Computed values

Within PBE0-D3(BJ)//ωB97X-D3(BJ), the gas-phase ion-pair formation e⁻ + GeMe2(iPr) → GeMe(iPr)⁺ + CH3⁻ + e⁻ (remark: not checked against measurements) is found to have a thermochemical onset at 0 K of 9.63 eV.
wurtzite Al0.75Sc0.25N with Mg on 2.08% of the cation sites and O on 2.08% of the anion sites (stress-free, one quasi-random Al35Sc12MgN47O cell, single domain) was studied in DFT (LDA) (remark: not checked against measurements), where its e33 equals 2.55 C/m², its e31 equals -0.80 C/m², its e15 equals -0.31 C/m² and its e31,f equals -2.36 C/m².
Within DD-PBE0 on HSE06 geometries, Va_{Al} in θ-Al2O3 (C2/m) (charge 0, spin 3/2, on the Al site with 4 O at a mean 1.77 Å, about C2 symmetry, nucleus: Al with 6 O at 1.82 to 1.95 Å, part of the defect, 3.58 Å from the atom with the most spin) (remark: the ground state is unsure) is found to have an e²qQ/h of ²⁷Al of 6.24 MHz and a ∫(ρ↑ − ρ↓) dV over the atom's Voronoi cell of -0.011 electrons.
A Zn atom (neighbours O at 1.87, 1.89 and 1.90 Å; nearest metal Zn at 3.00 Å; 2.59 Å from the defect) at an O vacancy (charge +2; the missing O was bonded to 2 In, 1 Ga and 1 Zn; nearest metals In at 2.4 Å, In at 2.5 Å, Zn at 2.6 Å, Ga at 2.8 Å and Zn at 2.9 Å) in amorphous In-Ga-Zn oxide (In:Ga:Zn = 2:1:3) was studied in HSE06 on r²SCAN geometries (remark: such values missed their lab check; a learned potential made the glass), where its C_Q(⁶⁷Zn) equals 56.2 MHz and its asymmetry parameter η of the electric field gradient tensor equals 0.27.
oxygen vacancy with 2 incorporated hydrogen atoms near the interface of amorphous HfO2 on amorphous In2O3 (distance from interface 1 into the amorphous HfO2: 5.4 Å) was studied in TASK (remark: one site in one model; the passivant doesn't stay bonded at the defect; a nearby site is lower; a lower state of another sort isn't counted; the same calculation in HSE06 missed its lab check), where its thermodynamic transition level ε(+4/+2) relative to the valence band maximum of amorphous In2O3 equals 1.76 eV.
Within RPBE//rev-vdW-DF2, Ir–CF3C(O)CC(CF3)O bond cleavage in adsorbed Ir(CF3C(O)CC(CF3)O) on Ir(211), with both fragments staying adsorbed (remark: the barrier may be too low, as DFT didn't follow the whole path) is found to have a forward activation barrier from the adsorbed reactant of 1.11 eV.
monoclinic P21/c HfO2 with 6.25% cation-site Cr doping and 1.56% of O sites vacant for charge compensation (no applied stress, one SQS realization with cell contents Hf30Cr2O63) was studied in DFT-HSE06 (remark: not checked against measurements), where its minimum pseudocubic lattice parameter equals 5.121 Å, its intermediate edge length of the pseudocubic cell equals 5.146 Å and its max(apc, bpc, cpc) equals 5.306 Å.
An In atom (bonded to 5 O at 2.07 to 2.18 Å) in low-density a-InGaZnO4 (ρ = 5.53 g/cm³) (melt-quench model no. 7, without defects) was studied in LAK on r²SCAN geometries (remark: such values missed their lab check, which had only other elements; a learned potential made the glass), where its ¹¹⁵In NQCC (C_Q) equals 283 MHz.
Within rev-vdW-DF2, the formation of one Al adatom and one surface-bound acac ligand from Al(acac) adsorbed on Mo(321) (acac: acetylacetonate) (remark: this method missed its lab check; the saddle has no imaginary mode on a rigid slab; DFT didn't follow the whole path) is found to have a forward activation barrier from the adsorbed reactant of 0.88 eV.
Within r²SCAN+rVV10, Hf0.5Zr0.5O2 (polar orthorhombic Pca2₁) doped with Gd on 12.5% of the cation sublattice and charge-balanced by vacancies on 3.12% of O sites ((111) film, equibiaxial strain 0%, one SQS realization, cell contents Hf14Zr14Gd4O62) is found to have an effective CN of O of 3.3 and a mean bond length at O sites of 2.147 Å.
the gas-phase dissociative ionization e⁻ + LaCl2(OMe) → LaCl(OMe)⁺ + Cl + 2 e⁻ was studied in B2GP-PLYP-D3(BJ)//ωB97X-D3(BJ) (remark: not checked against measurements), where its thermochemical onset at 0 K equals 10.59 eV.
the gas-phase dissociative electron attachment e⁻ + ZnH(SiMe3) → ZnH + SiMe3⁻ was studied in ωB97M-V//ωB97X-D3(BJ) (remark: not checked against measurements), where its thermochemical onset at 0 K equals 2.01 eV.
Within optB88-vdW//rev-vdW-DF2, an adlayer of CH3CH(CH3)O on Si-terminated C49-TiSi2(021) (axes a < c < b) (1.36 nm² cell) (remark: not checked against measurements; a forced packing, past saturation; lies above a mixture of thinner and denser layers in rev-vdW-DF2) is found to have an average formation energy ΔE_form per adsorbed species at 6.6 adsorbates/nm², with gaseous CH4, H2O and H2 as references of 1.55 eV.
the net deposition reaction MoF6 (g) + 7⁄6 Si3H8 (g) -> MoSi2 (s) + 3⁄2 SiF4 (g) + 14⁄3 H2 (g) was studied in ωB97M-V with measured sublimation enthalpies and rev-vdW-DF2's formation energy of the solid (remark: this method missed its lab check), where its ΔrH(298 K) equals -10.76 eV.
YB6 (Pm-3m) was studied in DFT-r2SCAN, where its lattice parameter a equals 4.089 Å. Measurements on it find a = 4.08 Å (CaB6 type).
monoclinic (P21/c) ZrO2 with Ga on 6.25% and Sc on 6.25% of cation sites and compensating vacancies on 3.12% of O sites (no applied stress, one SQS realization with cell contents Zr28Ga2Sc2O62) was studied in r²SCAN+rVV10, where its calculated density equals 5.633 g/cm³ and its effective polar-mode frequency equals 341 cm⁻¹.
Within DFT-HSE06, free-standing 1T-SnSe2 monolayer with Al at the Sn site (remark: the defect holds the carrier little better than the perfect sheet does; such values missed their lab check) is found to have a double donor level (2+/1+) above Ev of -0.11 eV, a double donor level (2+/1+) below Ec of 1.63 eV and a charge-state transition energy E(+2/+1) on the absolute vacuum scale of -6.68 eV.
Within DD-RSH-CAM, Ge on Ca's site in CaF2 (Fm-3m) (remark: a further charge may be stable) is found to have a highest thermodynamically stable charge state of 2 e and a lowest stable defect charge state of -4 e.
Within r²SCAN+rVV10, polar orthorhombic (Pca21) Hf0.5Zr0.5O2 with Gd on 6.25% of the cation sites and compensating vacancies on 1.56% of the O sites (clamped to the polar phase's (111) plane at 0% biaxial strain, in its own lowest orientation, one quasi-random Hf15Zr15Gd2O63 cell) is found to have a volume/cation of 33.96 Å3 and a mean biaxial stress (tension positive) of 0.2 GPa.
an adsorbed Al atom on the Al termination of D0_22-ordered Al3Nb(110) (bulk-terminated, minimum-surface-energy termination) was studied in RPBE + transition-state theory with r²SCAN vibrations (remark: the same calculation in r2SCAN missed its lab check on pure metals' adatoms), where its log10 D of the defect itself, not weighted by its concentration, in cm²/s at 300 °C along [-110] equals -8.5, its log10 of the mass-transfer surface diffusivity δs·Ds in cm^3/s along [-110] at 100 °C, stoichiometric composition equals -27.3, its log10 of the mass-transfer surface diffusivity δs·Ds in cm^3/s along [-110] at 300 °C, stoichiometric composition equals -20.7 and its log10 of the mass-transfer surface diffusivity δs·Ds in cm^3/s along [-110] at 400 °C, stoichiometric composition equals -18.8.
Within scalar-relativistic r²SCAN, a single gas-phase pair of neutral B and Ag atoms (lowest electronic state found, positive when Ag carries the partial positive charge) is found to have an electric dipole moment at an internuclear distance of 0.4 Å of -0.45 D, an electric dipole moment at an internuclear distance of 0.45 Å of -0.78 D, an electric dipole moment at an internuclear distance of 0.5 Å of -1.04 D, an electric dipole moment at an internuclear distance of 0.6 Å of -2.47 D, an electric dipole moment at an internuclear distance of 0.7 Å of -2.71 D and an electric dipole moment at an internuclear distance of 0.8 Å of -2.39 D.
Within r²SCAN-D4//ωB97X-D3(BJ), gas-phase dissociative electron capture by [TaCl5]2 to give TaCl5 and the TaCl5⁻ anion (remark: not checked against measurements) is found to have a thermochemical onset at 0 K of -1.73 eV.
Within PBEsol on rescaled r²SCAN geometries, a free-standing 0.78 nm diameter [110] nanowire of Ag (Fm-3m) (8 atoms per repeat) (remark: not checked against measurements) is found to have a formation energy per atom relative to the parent bulk crystal at 0 K of 0.626 eV atom⁻¹ and an excess energy normalized by the nominal surface area at 0 K of 1.16 J/m².
As-doped Si3Ge (P-4m2, 3.12% of Ge sites substituted, 3.8×10²⁰ cm⁻³) (ordered alloy, neutral dopants in a periodic supercell, undoped r2SCAN lattice parameters, without SOC) was studied in TASK on r²SCAN geometries (remark: the same calculation in HSE06 missed its lab check; the sampled k-points may miss some valleys), where its EF − EV equals 1.035 eV, its optical (conductivity) effective mass of electrons equals 0.427 m_e and its bare free-carrier plasmon energy equals 1.10 eV.
Within scalar-relativistic PBE0, a single gas-phase pair of neutral B and Ti atoms (zero of energy at infinitely separated atoms, lowest electronic state obtained) (remark: not checked against measurements) is found to have an interatomic potential energy U(r) at r = 1.4 Å of 0.621 eV, an interatomic potential energy U(r) at r = 1.5 Å of -0.474 eV and an interatomic potential energy U(r) at r = 1.6 Å of -1.074 eV.
Within HSE06 on r²SCAN geometries, an O atom (bonded to 2 In, 1 Ga and 1 Zn; 3.20 Å from the defect) at an O vacancy (charge +2; the missing O was bonded to 2 In and 2 Zn; nearest metals Zn at 2.1 Å, In at 2.1 Å, In at 2.5 Å, Zn at 2.7 Å and Zn at 3.3 Å) in amorphous In-Ga-Zn oxide (In:Ga:Zn = 1:1:2) (remark: such values missed their lab check; a learned potential made the glass) is found to have a C_Q(¹⁷O) of 4.10 MHz.
Within DFT-r2SCAN, an excess oxygen atom in a-W2C (in one cell, at the highest saddle of the easiest endless path, with nearby atoms W 1.97, W 2.02, C 2.15, W 2.19, W 2.37 Å away, without zero-point energy) (remark: not checked against measurements; an unconverged hop may be higher; for H in metallic glasses such barriers are mostly above the measured ones; a learned potential made the glass) is found to have a per-atom permeation barrier with respect to gaseous triplet O2 of -0.07 eV and an activation barrier for diffusion of 2.09 eV.
The reaction HfCl4 → HfCl4* (between the inhibitors) at a full inhibitor layer of 3-hexyne (bound by hexyne + H* → C6H11*; 2.7 per nm²) on amorphous TiO2 surface bearing 4.1 OH groups per nm² (lateral cell area: 1.46 nm²) was studied in rev-vdW-DF2//r²SCAN+rVV10 (remark: not checked against measurements; a lower path may exist; one patch of a glass that a learned potential made; the top may be a constrained point on the way into the layer), where its saddle-point energy relative to the isolated reactants equals -0.01 eV and its surface reaction barrier starting from the adsorbed state equals 1.57 eV.
Within ωB97X-D3(BJ), gaseous ZrF(NMe2)2⁺ (singlet, cation of: bis(dimethylamido)fluorozirconium) is found to have a ZPE correction of 4.551 eV.
The reaction Hf-O + HF → Hf-F + H-O of one molecule with one Hf-O bond in Hf2Si2O5N2 with an amorphous structure (typical-bond average, N = 2) was studied in PBE0-D3(BJ) on r²SCAN+rVV10 geometries (remark: the same calculation in r2SCAN+rVV10 missed its lab check on reaction energies; a learned potential made the glass; the search is unsure in glasses with a metal; many such bonds gave no path; at some sites the attacked bond doesn't fully break), where its reaction energy relative to the gas-phase molecule and the pristine glass (negative = exothermic) equals -0.02 eV.
A C atom (bonded to 3 H and N; one of 4 alike) of gaseous tetrakis(ethylmethylamido)titanium (Ti(NEtMe)4) (single molecule in vacuum) was studied in PBEsol ΔSCF on r²SCAN+rVV10 geometries, where its C 1s ionization potential (IP, relative to vacuum, aligned to one experimental line) equals 290.61 eV and its C 1s BE shift from C with 4 bonded H neighbors in CH4 vapor equals -0.23 eV.
Within r²SCAN+rVV10, V_O near the a-HfO2/a-InGaZn4O7 interface (0.6 Å into the amorphous InGaZn4O7 from interface 1, total charge 0, reaction: the O vacancy + H2 → 2 H on its cations) (remark: one path at one site in one model; the H2 is bound to the site; not checked against measurements) is found to have a ΔETS vs. neutral site + H2(g) of 1.08 eV.